First-principles data

Q: What does r2SCAN-D4//ωB97X-D3(BJ) give for the reactant complex of the gas-phase reaction HfI4 + Si(NH2)4 → Hf(NHSi(NH2)3)I3 + HI (singlet; second reactant: a molecular model of an amino group; surface modeled: silicon nitride) (remark: not checked against measurements)?
A: The H_rel (298 K, separated reactants as zero) is -144.0 kJ/mol.

Task: estimate the BEEF-vdW on rev-vdW-DF2 geometries result for an ordered monolayer of the thiol C12H26S (R-SH → RS* + H*, R = dodecyl, H* on a surface anion) on unfunctionalized AlN(10-10) (areal density 3.24 nm⁻², 1-molecule supercell) (remark: this kind of calculation missed its lab check; such changes were mostly too negative).
Answer: surface-dipole contribution to the work function change on coating (vacuum-level step, no band bending) -0.79 eV